Simulation summary

compound  symmetry  case  functional  remark  ΔP_min, lowest principal value of the transition-state elastic dipole tensor less the orientational average of the ground-state one (P > 0 for expansion) [eV]  intermediate principal value of the saddle-point elastic dipole tensor relative to the orientation-averaged ground state (positive = expansive) [eV]  highest principal value of the activation elastic dipole tensor (saddle point minus orientation-averaged ground state, positive for expansion) [eV]
BN  F-43m  O migration by the vacancy mechanism, path: the lowest for long-range travel, on N's site, paired with a vacancy of N, charge +2  DFT-HSE06  the pair may not be bound; a rival form or path lies close; not checked against measurements  -11.4  17.8  33.5
zinc-blende indium monophosphide  F-43m  migration of the Sn interstitial, path: the lowest for long-range travel, charge 0  DFT-r2SCAN  a rival form or path lies close; this method missed its lab check  -2.0  -0.9  3.1
wurtzite beryllium monoxide  P63mc  migration of the Ga interstitial, path: the lowest for long-range travel within one plane, charge +3  DFT-PBEsol  not checked against measurements  0.4  3.0  6.5
theta-Al2O3  C2/m  N migration by the interstitial mechanism, path: the lowest for long-range travel along one line, charge -1  DFT-r2SCAN  not checked against measurements  -6.5  -2.3  4.9